Simulation summary

We ran ωB97M-V//r²SCAN+rVV10 with a CCSD(T) cluster correction on the reaction O-H* + Si2H6 → O-SiH3* + SiH4 (first ligand exchange) on amorphous SiO2 surface bearing 4.1 OH groups per nm² (1.45 nm² surface cell) (remark: not checked against measurements; one patch of a glass that a learned potential made) and found that its reactant adsorption energy (negative if bound) is -0.56 eV, its reaction energy ΔE, separated reactants → separated products is -1.19 eV, its reaction energy excluding product desorption (separated reactants to adsorbed products) is -1.53 eV and its energy needed to release the adsorbed product into the gas phase is 0.34 eV.
We ran DFT (r2SCAN) on interstitial O in loosely packed, low-density amorphous InGaZnO4 (5.24 g/cm³) (defect of charge -1, O–Zn, O–In and O–In bonds 2.02, 2.27 and 2.27 Å long, respectively) (remark: a learned potential made the glass) and found that its Bader effective charge of that O is -1.07 e.